Calculated properties

Task: estimate the r²SCAN+SOC result for Ac1 Be2 H8 Li1 [P-3, #147].
Answer: valence spin splitting 0.00 meV, valence spin splitting coefficient α 0.00 eV Å, conduction spin splitting 0.00 meV and conduction spin splitting coefficient α 0.00 eV Å